DFT results

According to r²SCAN+rVV10, the band of the Si-O stretch of OH bonded to Si (mixed with the motion of the slab's own bonds; bend of OH bonded to Si; the higher in wavenumber of 2 such; 2 modes per cell) at the reacting site after the step O-H* + SiMe2(NMe2)2 → O-SiMe2(NMe2)* + HNMe2 on α-cristobalite SiO2(101) with 4.9 single silanols per nm² (1.6 nm² cell) (remark: not checked against measurements; the product may have lower forms) has an IR intensity per cell with the field normal to the surface of 85 km/mol.
At the GGA-PBEsol level, the band of the wag of GeH2 bonded to C and Si (mixed with the rock of CH3 bonded to Ge; one mode per cell) at the reacting site after the step GeH3CH3(g) → GeH2CH3* + H* (at the two atoms of one dimer (bare Si and bare Si)) on pristine Si(001)(2×1) (2.4 nm² per periodic cell) (remark: not checked against measurements; the product may have lower forms; rough, from few k-points) shows an in-plane infrared intensity Ix + Iy per cell of 35 km/mol.
According to rev-vdW-DF2, the band of the symmetric Mo-Si stretch of SiH bonded to three Mo (2 modes per cell) at the reacting site after the step Si2H6 → SiH3* + SiH3* on clean Mo(110) (1.1 nm² per periodic cell) (remark: not checked against measurements; the product may have lower forms) has an IR intensity per cell with the field normal to the surface of 5.0 km/mol.
At the GGA-PBEsol level, the band of the bend of CH bonded to two C, Pt and Ru (mixed with the C-C stretch of CH bonded to two C, Pt and Ru; C-C stretch of CH2 bonded to C and Ru; the 4th highest in wavenumber of 8 such; one mode per cell) at the reacting site after the step Pt(MeCp)Me3 → C9H15Pt* + H* (Pt(MeCp)Me3 dissociates at a C-H bond of the ring's methyl) on clean Ru(0001) (1.0 nm² per periodic cell) (remark: not checked against measurements; the product may have lower forms) shows an IR intensity per cell with the field normal to the surface of 0.1 km/mol.
At the rev-vdW-DF2 level, the band of the O-H stretch of hydrogen-bonded OH bonded to two Zn (the lower in wavenumber of 2 such; one mode per cell) at the reacting site after the step O-MoO2Cl* + H2O → O-MoO2(OH)* + HCl (earlier: MoO2Cl2 binds at O-H and loses Cl as HCl) on amorphous InGaZnO₄ surface model (OH coverage = 6.9 nm⁻²) (1.2 nm² per periodic cell) (remark: not checked against measurements; one small patch, and a learned potential made the glass; the product may have lower forms) shows an IR intensity per cell with the field normal to the surface of 3.3 km/mol.
At the GGA-PBEsol level, the band of the twist of NH2 bonded to Hf and Si (mixed with the rock of NH2 bonded to Hf and Si; the lower in wavenumber of 2 such; one mode per cell) at the reacting site before the step N-HfCl2(NH2)* + NH3 → N-HfCl(NH2)2* + HCl (earlier: HfCl4 binds at N-H and loses Cl as HCl, then NH3 replaces the grafted group's Cl with NH2, releasing HCl) on β-Si₃N₄(0001) with NH₂ and NH coverages of 6.0 and 6.0 nm⁻² (1.5 nm² per periodic cell) (remark: not checked against measurements) shows an IR intensity per cell with the field normal to the surface of 0.3 km/mol.
According to rev-vdW-DF2, the band of the symmetric C-H stretch of CH2 bonded to C and Ir (one mode per cell) at the reacting site after the step Pt(MeCp)Me3 → C9H15Pt* + H* (Pt(MeCp)Me3 dissociates at a C-H bond of the ring's methyl) on p(2×2)-O on Ir(111) at a quarter monolayer in fcc hollows (1.0 nm² per periodic cell) (remark: not checked against measurements; the product may have lower forms) has an IR intensity per cell with the field normal to the surface of 0.3 km/mol.
According to GGA-PBEsol, the band of the bend of OH bonded to two Al (the highest in wavenumber of 3 such; 5 modes per cell) at the reacting site before the step Ru(dmbd)(CO)3 → Ru(dmbd)(CO)2* + CO (dmbd = 2,3-dimethylbutadiene) on hydroxylated α-Al₂O₃(0001) surface with 15.3 bridging OH groups per nm² (1.4 nm² per periodic cell) (remark: not checked against measurements; rough, from few k-points) has an in-plane infrared intensity Ix + Iy per cell of 480 km/mol.
At the GGA-PBEsol level, the band of the Al-N stretch of NH2 bonded to Al (mixed with the rock of NH2 bonded to Al; motion of the slab's own bonds; 5 modes per cell) at the reacting site after the step N-H* + MoO2Cl2 → N-MoO2Cl* + HCl on AlN(101̄0) with NH₂ and H coadsorbed one per site on all first-layer Al and N atoms respectively (0.9 nm² per periodic cell) (remark: not checked against measurements; the product may have lower forms) shows an IR intensity per cell with the field normal to the surface of 45 km/mol.
At the r²SCAN+rVV10 level, the band of the antisymmetric Hf-O stretch of O bonded to two Hf (one mode per cell) at the reacting site before the step O-HfCl3* + H2O → O-HfCl2(OH)* + HCl (earlier: HfCl4 binds at O-H and loses Cl as HCl) on amorphous HfO2 with 6.7 OH per nm² (1.2 nm² cell) (remark: not checked against measurements; one small patch, and a learned potential made the glass) shows an IR intensity per cell with the field normal to the surface of 32 km/mol.
At the r²SCAN+rVV10 level, the band of the Hf-O stretch of O bonded to Hf and two Zr (one mode per cell) at the reacting site after the step O-H* + HfCl4 → O-HfCl3* + HCl on hydroxylated m-ZrO₂(1̄11) with 4.5 bridging OH/nm² (1.3 nm² per periodic cell) (remark: not checked against measurements; the product may have lower forms) shows an IR intensity per cell with the field normal to the surface of 110 km/mol.
At the r²SCAN+rVV10 level, the band of the C-H stretch of CH bonded to two C and Rh (the lower in wavenumber of 2 such; one mode per cell) at the reacting site before the step C5H5* + H* → CpH (earlier: CpH dissociates at a bond to H) on bare Rh(111) (1.0 nm² cell) (remark: not checked against measurements) shows an IR intensity per cell with the field normal to the surface of 0.2 km/mol.
According to GGA-PBEsol, the band of the antisymmetric W-O stretch of O bonded to Mo and two W (one mode per cell) at the reacting site before the step MoO2Cl* → MoO2* + Cl* (earlier: MoO2Cl2 dissociates at its bond to Cl) on clean W(110) (1.1 nm² per periodic cell) (remark: not checked against measurements; other bonds also changed, which the equation doesn't show) has an IR intensity per cell with the field normal to the surface of 0.6 km/mol.
According to GGA-PBEsol, the band of the umbrella of CH3 bonded to Si (one mode per cell) at the reacting site after the step SiH3CH3(g) → SiH2CH3* + H* (at the two atoms of one dimer (bare Ge and bare Ge)) on pristine Ge(001)(2×1) (2.6 nm² per periodic cell) (remark: not checked against measurements; the product may have lower forms) has an IR intensity per cell with the field normal to the surface of 0.5 km/mol.